DFT results

[HSE06 on r²SCAN geometries] amorphous In-Ga-Zn oxide (In:Ga:Zn = 4:1:1), metal atom (of those within 4 Å) whose 1s level changes most at interstitial H (charge +1) (remark: such values missed their lab check; a learned potential made the glass; some sites aren't minima in HSE06; some sites include a lasting rearrangement of the glass): mean absolute ⁷¹Ga quadrupolar coupling constant C_Q over 4 sites where that atom is Ga = 23.1 MHz, ⁷¹Ga QCC magnitude (C_Q), min. of 4 sites where the metal is Ga = 18.1 MHz, greatest absolute value of e²qQ/h (C_Q) for ⁷¹Ga among 4 such sites occupied by gallium = 28.5 MHz, 1σ spread in the absolute ⁷¹Ga quadrupole coupling constant C_Q across 4 sites where the atom is Ga = 4.5 MHz
[LAK on r²SCAN geometries] amorphous In-Ga-Zn-O (In:Ga:Zn = 3:2:1), nearest metal to an H on metal at an O vacancy holding two H (charge 0) (remark: such values missed their lab check; a learned potential made the glass; some sites include a lasting rearrangement of the glass): mean absolute ⁷¹Ga quadrupolar coupling constant C_Q over 9 sites where that atom is Ga = 16.5 MHz, ⁷¹Ga QCC magnitude (C_Q), min. of 9 sites where the metal is Ga = 4.7 MHz, greatest absolute value of e²qQ/h (C_Q) for ⁷¹Ga among 9 such sites occupied by gallium = 38.0 MHz, 1σ spread in the absolute ⁷¹Ga quadrupole coupling constant C_Q across 9 sites where the atom is Ga = 10.7 MHz
[LAK on r²SCAN geometries] amorphous In-Ga-Zn-O (In:Ga:Zn = 2:1:1), metal with a share of the trapped electrons at an O vacancy holding one H (charge -1; with two electrons trapped on metals) (remark: such values missed their lab check; a learned potential made the glass; most sites may ionize in a larger cell; some sites aren't minima in HSE06; some sites include a lasting rearrangement of the glass; most sites are probably less stable than at charge +1): greatest absolute value of e²qQ/h (C_Q) for ⁷¹Ga among 21 such sites occupied by gallium = 39.8 MHz, 1σ spread in the absolute ⁷¹Ga quadrupole coupling constant C_Q across 21 sites where the atom is Ga = 6.6 MHz, average absolute ⁷¹Ga C_Q of the 16 Ga sites with 3 O bonds = 22.0 MHz, average absolute ⁷¹Ga C_Q of the 3 Ga sites with 4 O bonds = 18.7 MHz
[LAK on r²SCAN geometries] amorphous In-Ga-Zn-O (In:Ga:Zn = 1:3:2), metal atom (of those within 4 Å) whose 1s level changes most at interstitial H (charge +1) (remark: such values missed their lab check; a learned potential made the glass; some sites include a lasting rearrangement of the glass): greatest absolute value of e²qQ/h (C_Q) for ⁷¹Ga among 15 such sites occupied by gallium = 35.7 MHz, 1σ spread in the absolute ⁷¹Ga quadrupole coupling constant C_Q across 15 sites where the atom is Ga = 7.9 MHz
[HSE06 on r²SCAN geometries] amorphous In-Ga-Zn-O (In:Ga:Zn = 1:1:4), nearest metal to an H on metal at an O vacancy holding one H (charge +1) (remark: such values missed their lab check; a learned potential made the glass; some sites include a lasting rearrangement of the glass): greatest absolute value of e²qQ/h (C_Q) for ⁷¹Ga among 8 such sites occupied by gallium = 32.7 MHz, 1σ spread in the absolute ⁷¹Ga quadrupole coupling constant C_Q across 8 sites where the atom is Ga = 9.8 MHz